Q: What does DFT (r2SCAN) give for BaMgIrO6 (P312)?
A: The nearest neighbours (Ir–O) is 1.87 Å, the nearest neighbours (Mg–O) is 2.05 Å and the nearest neighbours (Ba–O) is 2.68 Å.

Q: What does DFT (r2SCAN) give for MoPu₃Rb₂O₁₂ (C2, No. 5)?
A: The nearest neighbours (Mo–O) is 1.86 Å, the nearest neighbours (Pu–O) is 1.98 Å and the nearest neighbours (Rb–O) is 2.91 Å.

Q: What does DFT (r2SCAN) give for Ag₃Co₂La₈ (C2/m, No. 12)?
A: The nearest neighbours (La–Co) is 2.49 Å, the nearest neighbours (Ag–Ag) is 2.66 Å and the nearest neighbours (La–Ag) is 3.10 Å.

Q: What does DFT (r2SCAN) give for GaTi₂Sb₃ (P4̄m2, No. 115)?
A: The nearest neighbours (Ga–Sb) is 2.70 Å, the nearest neighbours (Ti–Ga) is 2.88 Å and the nearest neighbours (Ti–Sb) is 2.88 Å.

Q: What does DFT (r2SCAN) give for Ir₂RuCo (I4/mmm, No. 139)?
A: The nearest neighbours (Co–Ru) is 2.66 Å and the nearest neighbours (Ir–Ir) is 2.66 Å.

Task: estimate the r²SCAN+rVV10 result for UY₃K₃Se₈ (R3̄m, No. 166).
Answer: nearest neighbours (U–Se) 2.86 Å, nearest neighbours (Y–Se) 2.87 Å and nearest neighbours (K–Se) 3.28 Å

Task: estimate the DFT (r2SCAN) result for GaNiCoZr (F4̄3m, No. 216).
Answer: nearest neighbours (Co–Ga) 2.63 Å, nearest neighbours (Zr–Co) 2.63 Å and nearest neighbours (Zr–Ni) 2.63 Å

Task: estimate the DFT (r2SCAN) result for Ga₂Mg₃Sr (Immm, No. 71).
Answer: nearest neighbours (Ga–Ga) 2.53 Å, nearest neighbours (Mg–Ga) 2.74 Å and nearest neighbours (Sr–Ga) 3.29 Å

Task: estimate the r²SCAN+U result for WCrO₄ (Pc, No. 7).
Answer: nearest neighbours (W–O) 1.85 Å and nearest neighbours (Cr–O) 1.97 Å

Task: estimate the DFT (r2SCAN) result for ScPtGaSi (Amm2).
Answer: nearest neighbours (Pt–Si) 2.45 Å, nearest neighbours (Ga–Si) 2.50 Å and nearest neighbours (Sc–Pt) 2.74 Å

Task: estimate the DFT (r2SCAN) result for Ni₁₄FeTa (P4/mmm, No. 123).
Answer: nearest neighbours (Ni–Ni) 2.45 Å, nearest neighbours (Fe–Ni) 2.50 Å and nearest neighbours (Ta–Ni) 2.50 Å

Task: estimate the r²SCAN+rVV10 result for SnBaLi₂Se₄ (I4̄2m, No. 121).
Answer: nearest neighbours (Sn–Se) 2.53 Å, nearest neighbours (Li–Se) 2.64 Å and nearest neighbours (Ba–Se) 3.31 Å

Task: estimate the DFT (r2SCAN) result for Mg3Au4 (R-3).
Answer: nearest neighbours (Mg–Au) 2.75 Å and nearest neighbours (Au–Au) 2.81 Å

Task: estimate the r²SCAN+rVV10 result for KH₃S (Pmc2₁, No. 26).
Answer: nearest neighbours (H–H) 0.75 Å, nearest neighbours (H–S) 1.36 Å and nearest neighbours (K–H) 3.00 Å

Task: estimate the DFT (r2SCAN) result for CaZnO2 (P3121).
Answer: nearest neighbours (Zn–O) 1.92 Å and nearest neighbours (Ca–O) 2.28 Å

Q: What does DFT (r2SCAN) give for Ta₂CoCaN₄ (Cmcm, No. 63)?
A: The nearest neighbours (Co–N) is 1.91 Å, the nearest neighbours (Ta–N) is 2.05 Å and the nearest neighbours (Ca–N) is 2.34 Å.

Task: estimate the r²SCAN+rVV10 result for KSnC₂O₄F (P2₁/c, No. 14).
Answer: nearest neighbours (C–O) 1.23 Å, nearest neighbours (Sn–F) 2.03 Å and nearest neighbours (K–F) 2.64 Å

Task: estimate the DFT (r2SCAN) result for Cr₃Ta₂Ge (R3̄m, No. 166).
Answer: nearest neighbours (Cr–Cr) 2.42 Å, nearest neighbours (Cr–Ge) 2.48 Å and nearest neighbours (Ta–Ge) 2.85 Å

Q: What does r²SCAN+rVV10 give for rubidium chloroplatinate (Rb₂PtCl₆) (Fm3̄m, No. 225)?
A: The nearest neighbours (Pt–Cl) is 2.33 Å and the nearest neighbours (Rb–Cl) is 3.48 Å.

Task: estimate the DFT (r2SCAN) result for RaAuF6 (P-1).
Answer: nearest neighbours (Au–F) 1.94 Å and nearest neighbours (Ra–F) 2.78 Å

Q: What does DFT (r2SCAN) give for SrAg2ScF8 (P-1)?
A: The nearest neighbours (Sc–F) is 2.03 Å, the nearest neighbours (Ag–F) is 2.23 Å and the nearest neighbours (Sr–F) is 2.45 Å.

Q: What does DFT (r2SCAN) give for Pb₄Pt₂BaNa (Amm2, No. 38)?
A: The nearest neighbours (Pt–Pb) is 2.85 Å, the nearest neighbours (Na–Pt) is 3.22 Å and the nearest neighbours (Ba–Pt) is 3.25 Å.

Q: What does r²SCAN+rVV10 give for NpCs₂Br₄Cl₂ (C2/m, No. 12)?
A: The nearest neighbours (Np–Cl) is 2.59 Å, the nearest neighbours (Np–Br) is 2.76 Å and the nearest neighbours (Cs–Cl) is 3.72 Å.

Task: estimate the DFT (r2SCAN) result for YFe4As12 (Im-3).
Answer: nearest neighbours (Fe–As) 2.34 Å and nearest neighbours (Y–As) 3.11 Å